Calculated properties

PBEsol, quasi-harmonic to first order predicts that K4BaP2 (R3m) has an orientationally averaged linear TEC α at T = 300 K (GGA-PBEsol) of 31.2 ×10⁻⁶ K⁻¹, a GGA-PBEsol mean Grüneisen coefficient at 300 K of 1.51 and an isochoric thermal pressure coefficient at 300 K calculated with the PBEsol functional of 1.83 MPa/K. PBEsol, quasi-harmonic to first order predicts that B2 AlSc (Pm-3m, #221) has an orientationally averaged linear TEC α at T = 300 K (GGA-PBEsol) of 13.2 ×10⁻⁶ K⁻¹, an average linear thermal expansion coefficient from 300 to 1000 K calculated with PBEsol of 14.4 ×10⁻⁶ K⁻¹ and a GGA-PBEsol mean Grüneisen coefficient at 300 K of 1.56.